Formula; Case; Method; Remark; Result
Si(100) (2×1) surface with two H per dimer, one on each dimer atom; reaction Si-H* + HfCl4 → Si-Cl* + HfHCl3 (ligand's swap with surface hydrogen), slab model with a 1.18 nm² lateral cell; rev-vdW-DF2//r²SCAN+rVV10; not checked against measurements; "adsorption energy before reaction (negative if bound) -0.41 eV; reaction energy (from the separated reactants to the separated products) 1.11 eV; reaction energy (from the separated reactants to the adsorbed products, before desorption) 0.52 eV; desorption energy of the gaseous product 0.59 eV"
β-Si3N4(0001) with 6.0 NH2 and 6.0 NH per nm²; reaction N-H* + Hf(OtBu)4 → N-Hf(OtBu)3* + tBuOH (first ligand exchange), 1.50 nm² cell; r²SCAN+rVV10; not checked against measurements; "adsorption energy before reaction (negative if bound) -0.96 eV; reaction energy (from the separated reactants to the separated products) -0.09 eV; reaction energy (from the separated reactants to the separated products, at the best site found) -0.16 eV; reaction energy (from the separated reactants to the adsorbed products, before desorption) -0.49 eV; desorption energy of the gaseous product 0.40 eV"
otherwise H-covered 4H-SiC(0001); reaction SiH2Cl2(g) → SiH2Cl* + Cl* (dissociative adsorption) at two neighbouring top atoms (bare Si and bare Si), 0.98 nm² cell; r²SCAN+rVV10; "not checked against measurements; its electronic state is in doubt"; "adsorption energy before reaction (negative if bound) -0.28 eV; reaction energy (from the separated reactants to the product) -3.02 eV"
(101) surface of α-cristobalite SiO2 with 4.9 F/nm²; ligand transfer F* + AlCl2(CH3) → Cl* + AlFCl(CH3), which hands Cl to a top Si atom (originally bonded to 3 O and 1 F), periodic surface cell, 1.63 nm² in area; r²SCAN+rVV10; not checked against measurements; "adsorption energy before reaction (negative if bound) -0.68 eV; reaction energy (from the separated reactants to the separated products) 0.30 eV; reaction energy (from the separated reactants to the adsorbed products, before desorption) -0.05 eV; desorption energy of the gaseous product 0.35 eV"
glassy AlF3; ligand transfer F* + HCl → Cl* + HF, which hands Cl to a top Al atom (originally bonded to 5 F), periodic surface cell, 1.39 nm² in area; HSE06-D3(BJ)//r²SCAN+rVV10; "not checked against measurements; one site of one small amorphous model"; "adsorption energy before reaction (negative if bound) -0.74 eV; reaction energy (from the separated reactants to the separated products) 0.23 eV; reaction energy (from the separated reactants to the adsorbed products, before desorption) 0.10 eV; desorption energy of the gaseous product 0.13 eV"
H-terminated Si0.5Ge0.5(100)-(2×1) with one H per dimer atom; etch step (*Ge)2(*SiH)GeH + NF2(g) → (*Ge)2(*SiH)Ge• + NHF2(g) (NF2• taking H), simulation box with 1.22 nm² in-plane area; HSE06-D3(BJ)//r²SCAN+rVV10; "not checked against measurements; one random arrangement of the alloy"; "adsorption energy before reaction (negative if bound) -0.11 eV; reaction energy (from the separated reactants to the separated products) -0.16 eV; reaction energy (from the separated reactants to the adsorbed products, before desorption) -0.38 eV; desorption energy of the gaseous product 0.22 eV"
clean Ge(111)-2×2 adatom surface; "reaction BH3(g) → BH2* + H* (dissociative adsorption; BH2 goes to the Ge rest atom and H to the Ge adatom) at an adatom and the nearest rest atom (bare Ge and bare Ge), slab model with a 1.66 nm² lateral cell"; HSE06-D3(BJ)//r²SCAN+rVV10; not checked against measurements; adsorption energy before reaction (negative if bound) -1.29 eV
bare Pt(111); etch step HCl(g) → Cl (on 3 Pt) + H (on 1 Pt) (HCl breaking its H-Cl bond), 1.07 nm² cell; RPBE//r²SCAN+rVV10; "not checked against measurements; its electronic state is in doubt"; "adsorption energy before reaction (negative if bound) 0.19 eV; reaction energy (from the separated reactants to the product) -0.19 eV"
amorphous InGaZnO4 with 6.9 OH per nm²; reaction O-H* + Hf(NMe2)4 → O-Hf(NMe2)3* + HNMe2 (first ligand exchange), 1.16 nm² cell; RPBE//r²SCAN+rVV10; "not checked against measurements; a more strongly bound state lies off this path; one patch of a glass that a learned potential made"; adsorption energy before reaction (negative if bound) 1.48 eV
amorphous HfO2 film surface carrying 6.7 fluorine atoms per nm²; etch step *HfF4 + HF(g) → *HfF4-F + H (on 1 O) (HF splitting its H-F bond), seven-coordinate hafnium site, initial bond distances 1.96, 2.03, 2.03 Å to oxygen and 2.16, 2.18, 2.25, 2.43 Å to fluorine, 1.19 nm² cell; RPBE//r²SCAN+rVV10; "not checked against measurements; one patch of a glass that a learned potential made; one site of one small amorphous model; the surface is metastable, as it has a lower form"; adsorption energy before reaction (negative if bound) -0.64 eV
HfF4 (100); ligand transfer F* + HCl → Cl* + HF, which hands Cl to a top Hf atom (originally bonded to 6 F), periodic surface cell, 1.52 nm² in area; ωB97M-V//r²SCAN+rVV10; not checked against measurements; "adsorption energy before reaction (negative if bound) -0.66 eV; reaction energy (from the separated reactants to the separated products) 0.22 eV; reaction energy (from the separated reactants to the adsorbed products, before desorption) -0.27 eV; desorption energy of the gaseous product 0.49 eV"
pristine NiO(100) surface; "etch step *Ni + *OH + HBr(g) → *Ni-Br + H2O(g) (HBr turning OH into H2O; once the site has reacted with 1 HBr), periodic surface cell, 1.38 nm² in area"; ωB97M-V//r²SCAN+rVV10; "not checked against measurements; no Hubbard U"; "adsorption energy before reaction (negative if bound) -0.57 eV; reaction energy (from the separated reactants to the separated products) 0.01 eV; reaction energy (from the separated reactants to the adsorbed products, before desorption) 0.19 eV"
otherwise unpassivated GaN(11-20) surface; "reaction H2(g) + C2H5* → H* + C2H6(g) (exchange with a surface group; the molecule's H atom bonds to the surface group's C atom, and the rest of the molecule stays on the surface) at a surface Ga atom, neighbouring N atom carrying H, lateral cell area 1.14 nm²"; HSE06-D3(BJ)//r²SCAN+rVV10; not checked against measurements; "adsorption energy before reaction (negative if bound) -0.17 eV; reaction energy (from the separated reactants to the separated products) -0.03 eV; reaction energy (from the separated reactants to the adsorbed products, before desorption) -0.46 eV; desorption energy of the gaseous product 0.43 eV"
hydroxylated α-Al2O3(0001), with 15.3 bridging OH per nm²; reaction O-H* + SiH4 → O-SiH3* + H2 (first ligand exchange), 1.37 nm² cell; rev-vdW-DF2//r²SCAN+rVV10; not checked against measurements; "adsorption energy before reaction (negative if bound) -0.26 eV; reaction energy (from the separated reactants to the separated products) 0.63 eV; reaction energy (from the separated reactants to the separated products, at the best site found) -0.94 eV; reaction energy (from the separated reactants to the adsorbed products, before desorption) 0.54 eV; desorption energy of the gaseous product 0.09 eV"
hydrogen-covered Si(001)-(2×1) surface, apart from the reaction site, with one phosphorus atom directly underneath that site; reaction SiHCl3(g) → SiHCl2* + Cl* (dissociative adsorption) at the two atoms of one dimer (bare Si and bare Si), slab model with a 2.36 nm² lateral cell; rev-vdW-DF2//r²SCAN+rVV10; not checked against measurements; "adsorption energy before reaction (negative if bound) -0.39 eV; reaction energy (from the separated reactants to the product) -1.46 eV"